| Formula | Case | Theory | Remark | Result |
|---|---|---|---|---|
| interstitial H in amorphous Ga-Zn oxide (Ga:Zn = 1:1) | 162-atom sample no. 1 | DD-PBE0 + transition-state theory with r²SCAN prefactors | a learned potential made the glass; the activation energy is too high, to judge by measurements | log10 diffusion coefficient (cm²/s) of the defect with charge +1 at T = 100 °C -18.8 |
| oxygen vacancy in amorphous In–Ga–Zn–O (In:Ga:Zn = 1:3:2) | 168-atom sample no. 1 | HSE06 + transition-state theory with r²SCAN prefactors | a learned potential made the glass; not checked against measurements; corrected for the glass's own relaxation | log10 diffusion coefficient (cm²/s) of the defect with charge +2 at T = 100 °C -22.5; log10 diffusion coefficient (cm²/s) of the defect with charge +2 at T = 200 °C -18.1; log10 diffusion coefficient (cm²/s) of the defect with charge +2 at T = 300 °C -15.2; log10 diffusion coefficient (cm²/s) of the defect with charge +2 at T = 400 °C -13.2 |
| H at an interstitial site in amorphous InGaZnO4 formed by cooling at 270 K/ps | 168-atom sample no. 8 | HSE06 + transition-state theory with r²SCAN prefactors | a learned potential made the glass; the activation energy is too high, to judge by measurements | log10 of the defect diffusion coefficient in cm²/s at 100 °C, with the Fermi level at the CBM and trapping at charge -1 -15.8; log10 of the defect diffusion coefficient in cm²/s at 200 °C, with the Fermi level at the CBM and trapping at charge -1 -12.8 |
| a-Ga-Zn-O (Ga:Zn = 1:5) containing an H_i defect | 150-atom sample no. 2 | r²SCAN + transition-state theory | a learned potential made the glass; the activation energy is too high, to judge by measurements | log10 diffusion coefficient (cm²/s) of the defect with charge +1 at T = 100 °C -21.3; log10 diffusion coefficient (cm²/s) of the defect with charge +1 at T = 200 °C -17.0; log10 diffusion coefficient (cm²/s) of the defect with charge +1 at T = 300 °C -14.1; log10 diffusion coefficient (cm²/s) of the defect with charge +1 at T = 400 °C -12.1 |